crystal & symmetry & theory & remark & result \\
\hline
La$_{2}$Ni$_{3}$PtP$_{4}$ & No. 115 & DFT-r2SCAN & - & interband contribution to ε$_{2}$ at 3 eV 12; interband contribution to ε$_{2}$ at 5 eV 11 \\
MgSn$_{2}$Bi & No. 11 & r²SCAN+rVV10 & - & formation energy from the elements -0.02 eV atom⁻¹ \\
Lu3Co & Pnma & DFT-r2SCAN & - & formation energy from the elements -0.10 eV atom⁻¹ \\
FrSbO3 & R-3 & r²SCAN+rVV10 & - & basal-plane hole effective mass 4.8 m_0; m$_{h}$* (∥ c) 15 m_0 \\
In$_{4}$Se$_{5}$S & No. 12 & r²SCAN+rVV10 & - & mean energy of the filled sulfur 3p states measured from the Fermi level -3.05 eV \\
TaPd6Cu & P4/mmm & DFT-r2SCAN & - & resistivity × MFP, worst axis 15.9 ×10⁻¹⁶ Ω m² \\
Dy$_{2}$InGe$_{2}$ & No. 127 & DFT-r2SCAN & - & L* 78; CIELAB a* 6; yellowness (b*) -1; chroma in the CIE L*a*b* colour space 6 \\
Na$_{4}$LiOsO$_{6}$ & No. 12 & DFT-r2SCAN & - & shortest Os–O bond length 1.84 Å; shortest Li–O bond length 2.08 Å; shortest Na–O bond length 2.29 Å \\
Ba$_{3}$SnS$_{4}$ & No. 25 & r²SCAN+rVV10 & - & electron band mass 0.58 m_0 \\
KZnInCl4 & P21/m & r²SCAN+rVV10 & - & size of the Zn NMR quadrupolar coupling C$_{Q}$ 3.35 MHz; max. NQR freq. (Zn) 0.946 MHz; zz component of the In electric-field-gradient tensor in its principal axis system -1.63 ×10²¹ V/m²; (V$_{xx}$ − V$_{yy}$)/V$_{zz}$ at the In site 0.04; size of the In NMR quadrupolar coupling C$_{Q}$ 30.4 MHz; max. NQR freq. (In) 5.06 MHz \\
Ca$_{2}$Ir$_{4}$ZnP$_{3}$ & No. 115 & DFT-r2SCAN & - & shortest Ir–P bond length 2.24 Å; shortest Ir–Zn bond length 2.44 Å; shortest Ca–Ir bond length 3.07 Å \\
Mg2ScHf3N6 & C2/m & DFT-r2SCAN & - & L* 43; CIELAB a* -4; yellowness (b*) -17; chroma in the CIE L*a*b* colour space 17 \\
K$_{3}$Na$_{3}$MgCl$_{8}$ & No. 166 & r²SCAN+rVV10 & - & potassium 3p occupation number per atom 6.0; potassium 3p band centre (filled states only, valence band top at zero) -10.97 eV; chlorine 3p occupation number per atom 5.8; chlorine 3p band centre (filled states only, valence band top at zero) -0.77 eV \\
Zr$_{2}$V$_{3}$Al & No. 166 & DFT-r2SCAN & With all its spins parallel, the crystal lies 17 meV per spin above this order in r2SCAN, which is far less than in the model. So its spins don't follow the model, and none of these values can be relied on & Weiss constant θ -80 K \\
RaPb$_{2}$P$_{2}$ & No. 166 & DFT-HSE06 & - & calculated lowest direct bandgap 0.41 eV; calculated electronic band gap E$_{g}$ with SOC included 0.20 eV; calculated smallest same-k valence-to-conduction gap with SOC 0.20 eV \\
LaPd$_{2}$Al$_{5}$ & No. 71 & DFT-r2SCAN & - & volume 18.6 Å³/atom \\
LiGeVTe3 & P21/m & r²SCAN+rVV10 shifted to the HSE06 gap & - & index of refraction for b-polarized light (589 nm) 4.11; refractive index n for 589 nm light polarised at 18° to the c axis 3.95; RI at 589 nm (vibration direction 28° from a) 4.05 \\
KSr$_{2}$PuCl$_{8}$ & No. 10 & r²SCAN+rVV10 & - & magnitude of the Pu spin magnetic moment with spin-orbit coupling 4.56 μ_B; spin contribution to the total magnetic moment with SOC 4.86 μB per formula unit \\
MgCuAg & P4/nmm & DFT-r2SCAN & - & volume 15.8 Å³/atom \\
CuPdRh$_{2}$O$_{6}$ & No. 65 & DFT-r2SCAN & - & volume 10.9 Å³/atom \\
AgInBi & No. 71 & r²SCAN+rVV10 & - & closest Ag–Ag contact distance 2.88 Å; closest In–In contact distance 2.89 Å; shortest Ag–Bi bond length 2.95 Å \\
Cu$_{6}$AlGe & No. 25 & DFT-r2SCAN & - & ħω_p 7.20 eV; rms band velocity at the Fermi level 9.29 ×10⁵ m/s; product of electrical resistivity ρ and carrier mean free path λ 9.22 ×10⁻¹⁶ Ω m²; ħω_p,min 6.49 eV; ω$_{p}$,max 8.20 eV; product of bulk resistivity and mean free path (ρ$_{0λ}$) along the optimal axis 7.60 ×10⁻¹⁶ Ω m² \\
Li2AgYBr6 & C2 & r²SCAN+rVV10 shifted to the HSE06 gap & - & long-wavelength refractive index 1.90; optical dielectric constant 3.59; n at 589 nm 1.94; Δn(λ → ∞) 0.011; birefringence value (Δn) at λ = 589 nm 0.012; V-number 30 \\
Zr$_{3}$Ir$_{2}$Sn$_{3}$ & No. 189 & DFT-r2SCAN & - & average interband dielectric loss factor ε″ over the 800–2500 nm band 43 \\